Relaxed structures from a DFT study of these cases:
- C on O's site with added F near the interface of amorphous SiO2 on amorphous InGaZnO4 (model 2)
- C on O's site near the interface of amorphous SiO2 on amorphous InGaZnO4 (model 2)

They can include metastable forms and reference structures, such as a clean host or a free molecule. Learned potentials proposed many of the starting structures, and made any amorphous part.

A periodic cell (CGa20In20O149Si35Zn20, charge +6), relaxed in r2SCAN:
245
Lattice="11 0 0 0 11 0 0 0 26.7144" pbc="T T T"
O 3.903 9.192 0.113
Zn 10.461 3.301 0.337
O 6.506 1.119 0.535
O 7.371 3.511 0.521
O 6.611 6.656 0.559
O 6.925 9.222 0.84
Zn 5.518 10.494 0.844
O 9.736 10.445 0.934
Zn 2.917 7.713 1.046
Zn 10.935 5.978 1.09
Ga 2.656 10.601 1.139
Zn 8.258 0.799 1.291
Zn 10.959 0.839 1.411
Zn 2.445 2.947 1.368
O 0.84 4.197 1.617
O 10.344 7.837 1.658
O 1.644 9.131 1.689
O 9.064 5.367 1.806
O 3.812 6.279 1.765
O 9.558 2.282 1.862
O 1.776 1.088 1.976
O 4.176 10.775 2.146
In 8.648 9.105 2.188
In 5.748 6.573 2.452
In 7.926 3.419 2.675
Ga 0.637 8.323 3.017
O 3.19 3.398 3.083
O 8.249 10.979 3.187
O 7.513 7.681 3.268
In 0.201 3.619 3.489
O 6.898 5.103 3.52
In 2.926 5.525 3.516
Ga 8.618 6.047 3.529
O 6.526 2.15 3.573
O 1.156 6.715 3.692
Zn 2.174 1.444 3.889
O 10.492 9.548 3.873
Ga 4.191 10.212 3.891
Zn 4.757 2.677 4.002
Zn 9.982 0.527 4.158
O 9.382 4.213 4.222
O 4.693 6.366 4.305
O 0.401 1.792 4.396
O 3.056 8.892 4.409
O 5.894 10.096 4.541
Ga 7.087 0.677 4.599
O 3.813 0.914 4.631
O 9.616 6.986 4.815
Zn 6.657 8.405 5.008
O 1.593 4.521 5.074
Ga 5.886 5.288 5.282
Ga 9.591 8.768 5.272
O 8.774 1.288 5.504
O 4.577 3.903 5.663
In 0.337 6.158 5.772
O 8.082 9.406 6.024
O 6.778 6.814 6.094
Ga 3.166 8.224 6.114
O 7.291 4.32 6.205
In 9.283 3.227 6.28
Ga 2.83 3.888 6.335
O 6.338 1.171 6.365
In 4.394 0.571 6.66
O 10.784 8.781 6.683
O 0.436 10.899 6.713
O 1.803 7.112 6.825
O 2.735 2.1 6.898
O 9.863 5.165 6.919
Ga 8.127 5.887 7.04
O 4.268 7.011 7.018
O 3.374 9.805 7.108
Zn 8.133 0.703 7.337
Zn 6.37 2.994 7.298
C 0.374 9.744 7.272
Ga 1.051 1.49 7.525
O 0.005 2.931 7.541
Ga 8.053 8.94 7.859
O 2.46 4.592 8.045
O 8.182 2.515 8.096
Zn 5.804 7.109 8.121
O 8.841 7.333 8.086
Ga 3.025 6.382 8.257
O 0.896 9.492 8.413
O 8.817 10.42 8.54
O 4.473 0.763 8.74
O 6.402 8.83 8.691
Zn 3.398 2.695 8.84
Zn 0.325 4.463 8.793
O 7.156 5.612 8.779
O 5.36 3.303 8.881
In 3.024 10.251 9.114
O 1.679 1.086 9.207
O 10.826 6.274 9.407
O 4.511 6.181 9.604
O 2.489 7.649 9.61
Ga 0.643 7.859 9.578
Ga 8.878 6.147 9.684
Ga 5.779 4.814 9.828
Ga 8.637 2.671 9.877
O 9.979 1.457 10.18
O 9.271 4.365 10.295
Zn 9.624 10.572 10.287
In 5.325 1.475 10.52
Ga 0.706 1.854 10.605
O 0.995 3.701 10.711
In 6.804 8.894 10.715
O 3.641 2.666 10.76
O 10.947 9.082 10.79
O 7.318 2.072 11.071
O 8.144 7.138 11.077
O 3.262 10.428 11.091
Ga 3.713 7.082 11.175
O 5.855 10.665 11.439
Ga 2.654 3.879 11.647
O 6.087 4.764 11.604
O 8.467 9.794 11.682
Zn 10.473 4.645 11.905
O 5.377 7.867 11.885
In 1.467 9.997 12.007
O 3.142 5.588 12.117
O 0.886 1.018 12.199
O 10.907 6.438 12.351
In 9.661 8.102 12.411
O 2.763 8.18 12.392
Zn 7.004 3.382 12.629
In 7.395 0.358 12.721
In 6.813 6.333 12.778
In 4.305 9.646 12.918
Zn 1.408 7.04 13.317
O 2.49 3.43 13.398
O 6.075 1.965 13.496
O 8.117 4.717 13.497
O 10.374 3.534 13.576
O 0.352 8.925 13.593
O 9.057 0.744 13.787
O 8.217 7.5 13.837
O 2.454 10.413 13.942
In 0.887 2.105 13.966
O 5.669 10.588 14.178
In 3.461 5.038 14.265
O 5.294 6.174 14.328
Si 9.201 4.112 14.585
Si 1.171 9.822 14.733
Si 5.545 1.109 14.806
O 0.17 0.06 15.074
O 2.145 6.483 15.073
Si 9.513 10.988 15.123
O 4.051 1.54 15.208
O 8.922 9.5 15.169
O 8.379 2.993 15.393
Si 8.172 8.099 15.365
O 4.031 8.174 15.543
O 9.852 5.1 15.694
Si 5.312 7.176 15.656
O 6.595 8.121 15.712
O 1.584 2.533 15.775
O 1.503 8.905 15.994
O 6.549 1.279 16.055
Si 2.566 7.695 16.12
Si 3.107 2.424 16.183
O 3.848 3.975 16.158
O 9.107 0.713 16.482
Si 7.995 1.873 16.499
O 8.91 7.304 16.524
O 5.116 6.173 16.897
Si 9.43 5.877 17.076
Si 4.69 4.704 17.422
O 3.16 1.893 17.68
O 5.989 3.846 17.729
O 2.689 7.321 17.657
O 8.253 5.105 17.859
O 8.079 2.45 17.985
O 10.617 6.166 18.12
O 0.741 0.724 18.416
Si 7.442 3.845 18.454
O 3.748 4.739 18.701
Si 2.021 1.692 18.811
Si 2.681 7.788 19.22
O 1.414 3.112 19.273
O 9.848 9.73 19.269
O 3.047 9.346 19.4
Si 10.869 10.977 19.576
Si 10.906 6.487 19.695
O 1.233 7.393 19.789
O 2.897 0.977 19.974
O 7.359 3.839 20.048
O 3.774 6.949 20.054
Si 3.828 5.35 20.212
O 9.98 1.052 20.434
O 9.759 7.365 20.435
O 0.072 5.064 20.469
Si 2.581 10.474 20.473
Si 1.234 3.949 20.637
Si 9.335 8.911 20.611
O 0.987 10.363 20.592
O 2.597 4.725 21.033
O 5.184 4.991 20.951
O 7.753 8.932 21.012
Si 6.6 4.39 21.349
O 0.963 2.872 21.821
Si 9.455 0.478 21.86
O 9.871 9.864 21.885
O 3.226 10.297 21.927
O 7.838 0.417 22.031
O 7.502 5.554 21.994
Si 7.314 9.88 22.268
O 6.356 3.208 22.43
O 5.723 9.765 22.356
Si 4.456 10.574 22.889
O 10.11 1.39 23.032
O 4.855 1.116 23.108
Si 0.494 2.2 23.176
Si 8.329 5.771 23.335
O 9.652 4.806 23.355
O 9.028 7.232 23.389
Si 5.511 2.496 23.566
O 7.88 9.506 23.778
O 1.52 1.176 23.966
O 4.225 3.392 24.105
O 0.494 3.374 24.328
O 0.973 5.964 24.29
Si 10.822 4.824 24.423
Si 8.988 8.5 24.364
O 4.012 9.993 24.352
O 7.426 5.447 24.633
O 10.425 9.056 24.802
O 6.458 2.318 24.903
O 3.201 7.456 24.905
Si 2.13 6.328 25.348
O 5.727 8.23 25.308
Si 4.179 8.708 25.262
Si 1.444 1.229 25.566
Si 3.65 3.55 25.574
O 2.893 4.954 25.814
O 8.358 7.897 25.832
O 10.211 4.935 26.003
O 2.595 2.352 26.124
O 1.743 10.754 26.237
O 0.079 1.669 26.32
Si 6.854 8.036 26.424
Si 6.279 2.55 26.481
In 8.109 5.356 26.507
O 4.813 3.274 26.71
O 1.37 6.987 26.671
In 0.125 9.055 26.654

A periodic cell (CGa20In20O149Si35Zn20, charge +6), relaxed in r2SCAN:
245
Lattice="11 0 0 0 11 0 0 0 26.7144" pbc="T T T"
O 4.016 9.157 0.091
Zn 10.628 3.312 0.268
O 6.667 1.119 0.526
O 7.488 3.536 0.467
O 6.854 6.634 0.504
Zn 5.674 10.467 0.745
O 7.052 9.17 0.871
O 9.828 10.428 0.943
Zn 2.989 7.633 1.021
Ga 2.792 10.566 1.018
Zn 8.39 0.711 1.316
Zn 0.102 0.765 1.335
Zn 2.52 2.9 1.32
O 10.197 7.709 1.33
Zn 0.267 6.092 1.39
O 0.937 4.14 1.612
O 1.75 9.148 1.603
O 4.013 6.227 1.706
O 1.905 1.049 1.934
O 9.695 2.259 1.883
O 9.187 5.197 1.933
O 4.328 10.803 2.048
In 8.848 9.001 2.219
In 5.93 6.503 2.327
In 7.982 3.371 2.583
O 3.282 3.369 3.036
O 1.433 6.722 2.982
In 0.069 3.46 3.345
O 7.642 7.582 3.328
Ga 1.42 8.529 3.311
O 8.377 10.858 3.268
In 3.054 5.479 3.437
O 6.62 2.066 3.51
O 6.932 5.02 3.521
Ga 8.707 5.932 3.588
Zn 2.246 1.468 3.837
O 10.793 9.464 3.772
Ga 4.351 10.295 3.782
Zn 4.86 2.638 3.89
Zn 10.076 0.394 4.291
O 9.389 4.072 4.35
O 4.894 6.567 4.267
O 3.022 9.068 4.261
O 0.466 1.735 4.393
Ga 7.166 0.642 4.58
O 3.908 0.913 4.577
O 5.97 9.987 4.618
Zn 6.378 8.122 4.806
O 9.69 6.737 4.957
O 1.681 4.657 5.06
Ga 5.924 5.264 5.208
Ga 10.388 8.386 5.173
O 4.596 3.939 5.449
O 8.754 1.168 5.585
O 1.103 7.816 5.617
Ga 2.795 8.457 6.056
Ga 2.911 3.865 6.234
In 0.308 5.83 6.15
O 6.279 1.182 6.343
In 9.236 3.165 6.339
O 7.209 4.355 6.253
O 6.643 6.894 6.289
O 9.796 9.357 6.627
O 0.182 0.062 6.703
In 4.324 0.603 6.666
O 2.703 2.067 6.749
O 3.705 7.135 6.94
O 3.101 9.948 7.074
O 9.648 5.067 7.202
Ga 7.975 5.873 7.209
C 10.84 9.947 7.227
Zn 7.95 0.695 7.389
Zn 6.327 3.017 7.362
Ga 1.044 1.573 7.475
O 0.068 3.067 7.479
Zn 5.417 7.245 7.926
O 2.892 4.462 7.957
O 8.127 2.497 8.116
O 1.01 6.357 8.052
O 8.876 7.292 8.213
Ga 8.047 8.835 8.181
O 0.444 9.39 8.171
Ga 2.848 6.304 8.393
O 6.285 8.76 8.694
O 8.497 10.466 8.683
O 4.363 0.751 8.751
Zn 3.398 2.756 8.822
Zn 10.996 4.635 8.941
O 7.056 5.616 8.868
O 5.388 3.267 8.995
In 2.867 10.241 9.149
O 1.549 1.027 9.155
O 4.406 6.285 9.54
Ga 0.452 7.717 9.466
O 2.377 7.872 9.662
Ga 8.512 2.603 9.928
Ga 5.635 4.878 9.861
Ga 8.625 6.07 9.904
O 9.91 1.431 10.107
O 10.482 6.283 10.059
O 9.06 4.275 10.44
Zn 9.545 10.579 10.368
In 5.191 1.481 10.568
Ga 0.629 1.873 10.565
O 0.873 3.732 10.665
O 10.828 9.063 10.72
O 3.485 2.657 10.752
In 6.579 8.902 10.779
O 7.212 2.011 11.111
O 3.126 10.451 11.131
Ga 3.502 7.218 11.215
O 7.867 7.158 11.184
O 5.696 10.675 11.482
Ga 2.531 3.921 11.62
O 5.946 4.789 11.637
O 8.318 9.785 11.674
O 5.151 7.917 11.941
Zn 10.372 4.706 11.955
O 3.036 5.632 12.04
In 1.3 10.003 11.986
O 0.762 1.056 12.175
In 9.505 8.097 12.419
O 2.557 8.219 12.505
Zn 6.942 3.404 12.612
In 7.258 0.346 12.749
O 10.639 6.407 12.757
In 6.641 6.345 12.867
In 4.115 9.695 13.015
O 2.34 3.516 13.375
O 5.989 2 13.486
Zn 1.196 7.132 13.462
O 10.237 3.509 13.58
O 7.986 4.742 13.553
O 0.172 9.04 13.595
O 8.905 0.715 13.827
O 8.021 7.585 13.866
In 0.786 2.127 13.974
O 2.292 10.512 13.958
O 5.526 10.644 14.21
In 3.307 5.108 14.265
O 5.135 6.248 14.385
Si 9.106 4.131 14.61
Si 1.016 9.904 14.743
Si 5.435 1.181 14.804
O 0.034 0.145 15.121
O 3.944 1.67 15.14
O 2.031 6.532 15.138
Si 9.378 0.003 15.179
O 8.861 9.491 15.269
Si 8.037 8.126 15.412
O 8.307 3.018 15.451
O 3.889 8.282 15.539
O 9.805 5.116 15.692
Si 5.167 7.279 15.696
O 1.5 2.62 15.77
O 6.459 8.207 15.77
O 1.35 8.955 15.982
O 6.416 1.34 16.068
Si 2.44 7.774 16.147
Si 3.025 2.514 16.172
O 3.735 4.077 16.192
O 8.951 0.719 16.533
Si 7.867 1.903 16.54
O 8.737 7.259 16.54
O 4.937 6.307 16.951
Si 9.422 5.899 17.077
Si 4.667 4.782 17.411
O 6.06 4.02 17.461
O 3.154 1.911 17.635
O 2.586 7.412 17.678
O 7.935 2.45 18.04
O 8.377 5.078 17.977
O 10.654 6.289 18.043
O 0.769 0.755 18.396
Si 7.376 3.906 18.418
Si 2.046 1.723 18.794
O 3.94 4.681 18.821
O 1.452 3.158 19.222
O 9.907 9.752 19.216
Si 2.656 7.834 19.251
O 3.039 9.385 19.438
Si 10.889 0.018 19.553
Si 10.899 6.525 19.646
O 1.224 7.421 19.849
O 2.931 1.022 19.957
O 7.062 3.95 19.971
O 3.781 6.978 20.014
Si 3.848 5.396 20.288
O 9.968 1.084 20.383
O 0.036 5.073 20.37
O 9.729 7.387 20.365
Si 9.342 8.941 20.542
Si 2.593 10.535 20.493
Si 1.217 3.986 20.584
O 0.997 10.456 20.61
O 7.755 8.989 20.91
O 2.547 4.796 21.013
O 5.105 5.131 21.234
Si 6.551 4.469 21.393
O 0.954 2.886 21.75
Si 9.463 0.507 21.816
O 9.87 9.886 21.825
O 3.233 10.363 21.949
O 7.846 0.457 21.978
O 7.588 5.55 21.971
Si 7.329 9.912 22.188
O 5.738 9.78 22.267
O 6.426 3.216 22.412
Si 4.503 10.584 22.874
O 10.147 1.392 22.99
O 4.928 1.115 23.113
Si 0.538 2.197 23.117
O 9.796 4.871 23.277
Si 8.452 5.807 23.287
O 9.116 7.288 23.288
Si 5.604 2.49 23.553
O 7.911 9.531 23.686
O 1.582 1.179 23.89
O 4.338 3.403 24.095
O 1.122 5.939 24.231
O 0.57 3.361 24.274
Si 9.073 8.569 24.252
O 4.122 9.969 24.338
Si 10.942 4.83 24.37
O 7.61 5.473 24.621
O 10.498 9.156 24.709
O 3.354 7.415 24.849
O 6.569 2.293 24.874
Si 4.297 8.677 25.239
Si 2.26 6.31 25.304
O 5.849 8.224 25.313
Si 1.538 1.219 25.494
Si 3.761 3.538 25.564
O 8.474 7.971 25.719
O 3.012 4.942 25.816
O 10.358 4.919 25.949
O 2.687 2.348 26.07
O 1.867 10.758 26.149
O 0.183 1.656 26.279
Si 6.41 2.541 26.449
Si 7.018 8.043 26.387
In 8.362 5.377 26.486
O 1.503 6.989 26.605
In 0.116 8.93 26.597
O 4.925 3.227 26.696

A periodic cell (CGa20In20O149Si35Zn20, charge +6), relaxed in HSE06:
245
Lattice="11 0 0 0 11 0 0 0 26.7144" pbc="T T T"
O 3.897 9.189 0.07
Zn 10.445 3.29 0.338
O 6.494 1.103 0.526
O 7.353 3.5 0.514
O 6.637 6.644 0.553
O 6.929 9.202 0.83
Zn 5.509 10.468 0.814
O 9.745 10.427 0.937
Zn 2.92 7.709 1.004
Zn 10.929 5.963 1.063
Ga 2.646 10.583 1.127
Zn 8.254 0.782 1.274
Zn 10.961 0.842 1.389
Zn 2.436 2.944 1.367
O 0.819 4.174 1.62
O 10.332 7.828 1.641
O 1.628 9.115 1.662
O 9.53 2.259 1.835
O 9.061 5.35 1.791
O 3.845 6.319 1.773
O 1.788 1.074 1.959
O 4.168 10.705 2.134
In 8.646 9.103 2.184
In 5.78 6.553 2.444
In 7.947 3.417 2.665
Ga 0.621 8.306 2.991
O 3.193 3.43 3.07
O 8.252 10.967 3.18
O 7.534 7.668 3.259
In 0.242 3.635 3.511
O 6.931 5.097 3.519
In 2.95 5.551 3.5
Ga 8.646 6.042 3.516
O 6.539 2.158 3.556
O 1.178 6.715 3.674
Zn 2.171 1.399 3.875
O 10.506 9.536 3.875
Ga 4.214 10.2 3.892
Zn 4.758 2.68 3.976
Zn 9.967 0.528 4.155
O 9.411 4.207 4.21
O 4.724 6.337 4.285
O 0.402 1.786 4.351
O 3.084 8.905 4.455
O 5.917 10.097 4.53
Ga 7.083 0.685 4.584
O 3.825 0.909 4.609
O 9.653 6.984 4.8
Zn 6.687 8.402 4.998
O 1.61 4.535 5.069
Ga 5.913 5.277 5.27
Ga 9.627 8.759 5.284
O 8.764 1.308 5.494
O 4.605 3.893 5.648
In 0.353 6.15 5.774
O 8.109 9.387 6.02
O 6.776 6.806 6.099
O 7.304 4.323 6.218
Ga 3.148 8.263 6.161
In 9.27 3.244 6.274
Ga 2.86 3.889 6.309
O 6.324 1.175 6.357
In 4.376 0.608 6.649
O 10.8 8.818 6.71
O 1.796 7.109 6.833
O 0.44 10.927 6.761
O 2.717 2.103 6.855
O 9.859 5.178 6.908
O 4.254 7.057 7.042
Ga 8.125 5.898 7.05
O 3.368 9.854 7.142
Zn 8.132 0.712 7.32
Zn 6.377 2.996 7.31
C 0.382 9.773 7.306
Ga 1.052 1.538 7.531
O 10.98 2.955 7.547
Ga 8.061 8.951 7.858
O 2.559 4.571 8.023
O 8.188 2.511 8.101
Zn 5.8 7.131 8.127
O 8.832 7.343 8.086
Ga 3.031 6.371 8.263
O 0.906 9.513 8.44
O 8.813 10.434 8.531
O 4.46 0.842 8.726
O 6.424 8.837 8.705
O 7.17 5.626 8.792
Zn 3.411 2.8 8.851
O 5.404 3.327 8.918
Zn 0.14 4.453 8.865
In 3.003 10.371 9.114
O 1.67 1.15 9.216
O 10.785 6.31 9.432
O 4.535 6.202 9.616
O 2.458 7.564 9.639
Ga 0.644 7.869 9.602
Ga 8.857 6.184 9.699
Ga 8.634 2.666 9.881
Ga 5.799 4.849 9.852
O 9.977 1.463 10.208
O 9.312 4.364 10.248
Zn 9.604 10.573 10.283
In 5.346 1.525 10.493
Ga 0.698 1.871 10.635
In 6.772 8.907 10.724
O 3.659 2.695 10.776
O 0.992 3.711 10.754
O 10.937 9.091 10.808
O 7.32 2.097 11.083
O 8.121 7.149 11.1
O 3.216 10.401 11.083
Ga 3.693 7.085 11.182
O 5.833 10.702 11.409
O 6.124 4.795 11.623
Ga 2.66 3.884 11.675
O 8.435 9.797 11.671
Zn 10.473 4.656 11.939
O 5.357 7.893 11.895
In 1.441 10.005 12.026
O 3.173 5.585 12.136
O 0.892 1.034 12.224
O 10.87 6.455 12.385
In 9.634 8.117 12.42
O 2.744 8.184 12.398
In 7.359 0.353 12.717
Zn 6.995 3.397 12.66
In 6.798 6.354 12.815
In 4.275 9.658 12.894
Zn 1.378 7.072 13.337
O 2.473 3.465 13.427
O 6.089 1.962 13.513
O 10.343 3.508 13.591
O 8.103 4.724 13.555
O 0.332 8.942 13.603
O 8.998 0.653 13.825
O 8.19 7.538 13.85
O 2.437 10.41 13.946
In 0.89 2.124 13.986
O 5.628 10.595 14.15
In 3.45 5.068 14.285
O 5.283 6.2 14.357
Si 9.188 4.087 14.619
Si 1.156 9.831 14.743
Si 5.537 1.103 14.805
O 0.156 0.069 15.082
O 2.138 6.503 15.078
O 4.058 1.574 15.208
Si 9.503 10.948 15.162
O 8.987 9.438 15.279
O 8.373 2.963 15.423
Si 8.159 8.08 15.401
O 4.017 8.19 15.572
O 9.87 5.049 15.728
Si 5.301 7.203 15.682
O 6.579 8.152 15.73
O 1.593 2.531 15.788
O 1.491 8.914 16.001
O 6.543 1.23 16.054
Si 2.553 7.707 16.132
Si 3.116 2.445 16.192
O 3.834 4.005 16.175
O 9.098 0.689 16.51
Si 7.976 1.835 16.517
O 8.825 7.205 16.539
O 5.105 6.2 16.92
Si 9.443 5.829 17.102
Si 4.714 4.717 17.422
O 6.037 3.871 17.626
O 3.181 1.905 17.682
O 2.665 7.311 17.661
O 8.337 5.026 17.943
O 8.033 2.388 18.012
O 10.643 6.192 18.104
O 0.764 0.734 18.406
Si 7.431 3.804 18.456
O 3.845 4.711 18.748
Si 2.042 1.696 18.808
Si 2.684 7.784 19.219
O 9.872 9.738 19.236
O 1.438 3.113 19.276
O 3.051 9.341 19.382
Si 10.886 10.984 19.555
Si 10.918 6.491 19.684
O 1.246 7.387 19.806
O 2.918 0.971 19.96
O 7.236 3.803 20.034
O 3.787 6.952 20.04
Si 3.845 5.361 20.241
O 9.991 1.055 20.405
O 0.071 5.061 20.443
O 9.769 7.376 20.406
Si 2.592 10.471 20.452
Si 1.236 3.957 20.63
Si 9.348 8.921 20.57
O 1 10.372 20.573
O 2.587 4.748 21.024
O 7.766 8.944 20.961
O 5.157 5.035 21.066
Si 6.572 4.38 21.369
Si 9.462 0.481 21.826
O 0.968 2.888 21.819
O 9.877 9.869 21.845
O 3.24 10.286 21.9
O 7.849 0.417 21.995
O 7.533 5.514 21.972
Si 7.332 9.879 22.225
O 5.742 9.762 22.309
O 6.352 3.19 22.44
Si 4.474 10.552 22.858
O 10.115 1.388 22.999
O 4.864 1.089 23.106
Si 0.493 2.198 23.162
O 9.661 4.802 23.347
Si 8.338 5.758 23.318
O 9.024 7.222 23.367
Si 5.508 2.471 23.567
O 7.894 9.5 23.733
O 1.511 1.174 23.956
O 4.221 3.361 24.099
O 0.482 3.358 24.323
O 0.978 5.938 24.284
Si 8.985 8.49 24.338
O 4.03 9.949 24.307
Si 10.821 4.809 24.42
O 7.437 5.443 24.614
O 10.42 9.033 24.792
O 6.452 2.298 24.903
O 3.208 7.43 24.888
Si 4.185 8.681 25.234
Si 2.136 6.307 25.334
O 5.729 8.203 25.305
Si 1.437 1.228 25.554
Si 3.647 3.53 25.564
O 2.906 4.94 25.801
O 8.353 7.9 25.802
O 10.198 4.921 25.992
O 2.586 2.348 26.113
O 1.734 10.756 26.227
O 0.076 1.667 26.306
Si 6.863 8.021 26.413
Si 6.27 2.531 26.478
In 8.094 5.325 26.487
In 0.107 9.053 26.641
O 4.804 3.251 26.7
O 1.377 6.964 26.653

A periodic cell (CGa20In20O149Si35Zn20, charge +5, net moment 1 μB), relaxed in HSE06:
245
Lattice="11 0 0 0 11 0 0 0 26.7144" pbc="T T T"
O 3.868 9.152 0.13
Zn 10.572 3.346 0.317
O 6.635 1.17 0.527
O 7.436 3.593 0.514
O 6.807 6.688 0.641
Zn 5.63 10.53 0.791
O 7.008 9.24 0.932
O 9.799 10.447 0.985
Ga 2.688 10.519 1.103
Zn 2.853 7.656 1.161
O 10.102 7.728 1.33
Zn 8.34 0.729 1.355
Zn 0.05 0.802 1.359
Zn 2.498 2.886 1.367
Zn 0.188 6.115 1.444
O 0.921 4.124 1.648
O 3.996 6.303 1.747
O 1.627 9.154 1.783
O 9.642 2.312 1.91
O 1.852 1.062 1.959
O 9.178 5.245 1.992
O 4.258 10.816 2.053
In 8.868 9.041 2.326
In 5.866 6.575 2.496
In 7.953 3.444 2.628
O 1.365 6.692 2.984
O 3.269 3.354 3.094
O 8.354 10.921 3.246
In 0.03 3.448 3.355
In 2.986 5.455 3.412
O 7.631 7.611 3.357
O 6.627 2.119 3.547
Ga 1.259 8.462 3.547
O 6.964 5.082 3.595
Ga 8.73 5.999 3.678
Ga 4.344 10.269 3.776
Zn 2.231 1.476 3.853
Zn 4.852 2.632 3.958
O 10.619 9.419 3.968
Zn 10.076 0.374 4.319
O 4.71 6.292 4.318
O 3.05 9.037 4.256
O 0.45 1.748 4.404
O 9.428 4.15 4.384
Ga 7.164 0.65 4.584
O 3.886 0.894 4.574
O 5.974 10.053 4.557
Zn 6.904 8.397 5.024
O 1.69 4.669 5.13
O 9.69 6.863 5.056
Ga 5.912 5.235 5.263
O 1.172 7.83 5.527
O 8.776 1.227 5.562
Ga 10.084 8.65 5.608
O 4.685 3.785 5.661
Ga 2.865 8.408 6.021
In 0.316 5.953 6.089
O 8.325 9.219 6.075
In 9.233 3.181 6.327
Ga 2.918 3.846 6.255
O 7.269 4.345 6.274
O 6.621 6.826 6.28
O 6.304 1.143 6.353
In 4.347 0.598 6.619
O 0.269 10.906 6.646
O 2.681 2.036 6.757
O 3.68 7.076 6.975
C 0.073 9.713 7.075
O 3.241 9.884 7.067
O 9.717 5.064 7.198
Ga 8.017 5.866 7.2
Zn 8.049 0.64 7.339
Zn 6.312 2.973 7.285
Ga 1.027 1.475 7.429
O 10.997 2.922 7.525
Zn 5.404 7.256 7.863
Ga 8.026 8.846 7.865
O 2.816 4.426 7.995
O 8.122 2.455 8.1
O 0.948 6.319 8.133
O 8.934 7.308 8.237
O 0.614 9.336 8.156
Ga 2.826 6.262 8.409
O 6.328 8.724 8.628
O 4.373 0.791 8.708
O 8.537 10.386 8.654
Zn 3.4 2.729 8.803
Zn 0.005 4.533 8.815
O 7.129 5.624 8.89
O 5.426 3.284 8.975
O 1.563 1.003 9.143
In 2.918 10.255 9.092
Ga 0.548 7.797 9.442
O 4.415 6.241 9.546
O 2.451 7.863 9.648
Ga 5.7 4.887 9.829
Ga 8.708 6.186 9.842
Ga 8.566 2.65 9.858
O 9.929 1.479 10.194
O 9.26 4.345 10.226
Zn 9.597 10.588 10.232
O 10.552 6.516 10.323
In 5.286 1.543 10.448
Ga 0.676 1.875 10.532
In 6.691 8.97 10.639
O 3.564 2.682 10.746
O 0.94 3.734 10.675
O 10.926 9.168 10.724
O 7.269 2.125 11.094
O 3.197 10.476 11.068
Ga 3.617 7.208 11.151
O 7.948 7.214 11.175
O 5.794 10.746 11.379
Ga 2.609 3.936 11.603
O 5.986 4.858 11.624
O 8.369 9.841 11.63
O 5.266 7.973 11.847
Zn 10.42 4.569 11.864
In 1.395 10.055 11.954
O 3.029 5.676 12.054
O 0.863 1.093 12.161
In 9.563 8.206 12.324
O 2.687 8.259 12.42
O 10.754 6.406 12.521
Zn 6.909 3.458 12.615
In 7.331 0.421 12.661
In 6.728 6.419 12.805
In 4.23 9.75 12.854
Zn 1.374 7.148 13.316
O 2.432 3.526 13.364
O 6.053 2.011 13.502
O 8.058 4.762 13.502
O 10.308 3.545 13.572
O 0.268 8.955 13.555
O 8.953 0.723 13.793
O 8.2 7.555 13.835
In 0.87 2.147 13.931
O 2.361 10.475 13.902
O 5.592 10.639 14.131
In 3.399 5.103 14.246
O 5.216 6.239 14.328
Si 9.137 4.137 14.579
Si 1.093 9.865 14.689
Si 5.509 1.146 14.785
O 0.098 0.099 15.037
Si 9.446 0.011 15.13
O 2.099 6.543 15.059
O 4.023 1.608 15.177
O 8.902 9.514 15.246
O 8.319 3.029 15.401
Si 8.141 8.119 15.372
O 3.983 8.232 15.56
O 1.566 2.573 15.732
O 9.82 5.115 15.678
Si 5.256 7.234 15.663
O 6.556 8.149 15.697
O 1.443 8.948 15.945
O 6.507 1.283 16.043
O 3.803 4.036 16.149
Si 2.515 7.755 16.115
Si 3.082 2.476 16.162
O 9.068 0.761 16.479
Si 7.938 1.899 16.5
O 8.844 7.29 16.525
O 5.06 6.226 16.894
Si 9.417 5.885 17.07
Si 4.671 4.745 17.409
O 3.152 1.928 17.647
O 5.995 3.91 17.649
O 2.632 7.385 17.648
O 8.279 5.096 17.88
O 8.009 2.456 17.992
O 10.62 6.197 18.086
O 0.778 0.735 18.402
Si 7.408 3.871 18.45
O 3.792 4.746 18.726
Si 2.047 1.706 18.805
Si 2.668 7.814 19.224
O 9.906 9.741 19.229
O 1.442 3.12 19.271
O 3.052 9.361 19.425
Si 10.902 10.996 19.562
Si 10.903 6.498 19.67
O 1.227 7.402 19.791
O 2.949 0.989 19.941
O 7.279 3.893 20.032
O 3.772 6.966 20.023
Si 3.835 5.376 20.232
O 9.994 1.072 20.385
O 0.072 5.067 20.418
O 9.752 7.383 20.385
Si 2.612 10.508 20.489
Si 1.235 3.962 20.63
Si 9.349 8.935 20.563
O 1.018 10.421 20.598
O 7.764 8.978 20.931
O 2.585 4.758 21.022
O 5.167 5.051 21.022
Si 6.58 4.408 21.384
Si 9.467 0.503 21.813
O 0.973 2.883 21.805
O 9.881 9.89 21.825
O 7.852 0.45 21.948
O 3.249 10.355 21.943
O 7.507 5.522 22.059
Si 7.328 9.915 22.2
O 5.738 9.791 22.272
O 6.335 3.171 22.392
Si 4.494 10.556 22.912
O 10.126 1.401 22.984
O 4.91 1.081 23.201
Si 0.508 2.207 23.166
O 9.734 4.896 23.322
O 9.004 7.294 23.341
Si 8.375 5.802 23.37
Si 5.556 2.487 23.591
O 7.896 9.568 23.702
O 1.53 1.186 23.95
O 4.281 3.392 24.115
O 0.498 3.377 24.301
O 1.061 5.94 24.285
Si 8.993 8.563 24.322
O 4.079 9.913 24.344
Si 10.872 4.845 24.423
O 7.562 5.465 24.709
O 10.426 9.114 24.772
O 6.544 2.361 24.895
O 3.299 7.393 24.871
Si 4.21 8.659 25.311
Si 2.201 6.314 25.359
O 5.765 8.235 25.43
Si 1.488 1.22 25.555
Si 3.71 3.538 25.587
O 2.95 4.932 25.839
O 8.363 7.985 25.765
O 10.275 4.933 25.984
O 2.657 2.335 26.099
O 1.768 10.757 26.22
O 0.138 1.696 26.308
Si 6.381 2.597 26.476
Si 6.941 8.079 26.501
In 8.302 5.454 26.582
O 1.446 7.001 26.646
O 4.882 3.25 26.707
In 0.052 8.955 26.662
